Calculated properties

Task: estimate the r2SCAN meta-GGA result for alpha-cristobalite-like CO2 [P41212].
Answer: lowest optical phonon frequency at Γ (imaginary shown as negative) 164.9 1/cm, κl,avg (300 K) 50.06 W/(m K), lattice thermal conductivity perpendicular to the c axis at 300 K 49.22 W/(m K), κL,c(300 K) 51.74 W/(m K) and mean phonon thermal conductivity κph at 300 K, excluding phonon-isotope scattering 50.18 W/(m K)